MoNi12Cu3 (P4/mmm) by r2SCAN meta-GGA → number of electrons in occupied 4d states per Mo atom 5.4, barycentre of the filled part of the Mo 4d band referenced to the Fermi energy -3.67 eV, number of electrons in occupied 3d states per Ni atom 8.8, barycentre of the filled part of the Ni 3d band referenced to the Fermi energy -2.05 eV, number of electrons in occupied 3d states per Cu atom 9.7, barycentre of the filled part of the Cu 3d band referenced to the Fermi energy -2.93 eV
Pd4GeP (Pnma) by r2SCAN meta-GGA → number of electrons in occupied 3p states per P atom 3.5, barycentre of the filled part of the P 3p band referenced to the Fermi energy -5.52 eV
LiTl2CdBr5 (Cmc21) by r2SCAN+rVV10 → number of electrons in occupied 6s states per Tl atom 2.0, normalized first moment of the occupied Tl 6s projected density of states about the VBM -3.63 eV, number of electrons in occupied 6p states per Tl atom 0.8, number of electrons in occupied 4d states per Cd atom 10, normalized first moment of the occupied Cd 4d projected density of states about the VBM -7.95 eV, number of electrons in occupied 4p states per Br atom 5.5
Mg3Rh4Ge (P4/mmm) by r2SCAN meta-GGA → number of electrons in occupied 4d states per Rh atom 8.7, barycentre of the filled part of the Rh 4d band referenced to the Fermi energy -2.20 eV, number of electrons in occupied 4s states per Ge atom 1.4, barycentre of the filled part of the Ge 4s band referenced to the Fermi energy -9.47 eV, number of electrons in occupied 4p states per Ge atom 2.9, barycentre of the filled part of the Ge 4p band referenced to the Fermi energy -4.16 eV